DFT results

[r2SCAN+rVV10 with HSE06 band edges] Imm2 Cu2GeTe3(101) on P63/mmc K3Bi(10-10) (remark: this method failed a lab check: a barrier's change between two metals on one substrate): electron Schottky barrier = 0.124 eV
[HSE06 with spin–orbit coupling] GaSb/InAs0.625Sb0.375 on GaSb(001) (remark: a layer has next to no gap): electron barrier from GaSb into InAs₀.₆₂₅Sb₀.₃₇₅ = -0.734 eV, hole barrier from GaSb into InAs₀.₆₂₅Sb₀.₃₇₅ = 0.167 eV, calculated Eg(GaSb) = 0.589 eV, calculated Eg(InAs₀.₆₂₅Sb₀.₃₇₅) = 0.0221 eV